Calculated properties

At the rev-vdW-DF2//r2SCAN+rVV10 level, HfCl4 adsorbed on a full inhibitor layer of (dimethylamino)dimethyl(octyl)silane (bound by SiMe2(nOct)(NMe2) + H* → SiC10H23* + C2H7N; 2.8 per nm²), less one molecule per cell, on a-SiO2 (4.1 OH/nm²) (1.45 nm² cell) (remark: not checked against measurements; one patch of a glass that a learned potential made; the reference layer relaxed to a lower form; the slab has a lower form) shows a molecular adsorption energy (negative if bound) of -0.73 eV.

At the transition-state theory on rev-vdW-DF2//r2SCAN+rVV10 (no better than guessing on published processes) level, the initial uptake of tricarbonyl(2,3-dimethylbutadiene)ruthenium with no inhibitor on bare Ru(0001) versus β-Si3N4(0001) with 6.0 Si-H and 6.0 NH per nm² (precursor at 10 Pa) (remark: this method missed its lab check on sticking probabilities; first steps on ideal surfaces, not a film's selectivity; the limits are for a further step that takes 1 s or no time; this approach missed its lab check on selectivity; uptake on Ru(0001) may be too high) shows a lower limit of log10 of the uptake rate on Ru(0001) over that on H-terminated Si3N4 (150 °C) of 22.8, a lower limit of log10 of the uptake rate on Ru(0001) over that on H-terminated Si3N4 (250 °C) of 19.4, a lower limit of log10 of the uptake rate on Ru(0001) over that on H-terminated Si3N4 (350 °C) of 17.0, a upper limit of log10 of the uptake rate on Ru(0001) over that on H-terminated Si3N4 (150 °C) of 25.9, a upper limit of log10 of the uptake rate on Ru(0001) over that on H-terminated Si3N4 (250 °C) of 21.7 and a upper limit of log10 of the uptake rate on Ru(0001) over that on H-terminated Si3N4 (350 °C) of 18.8.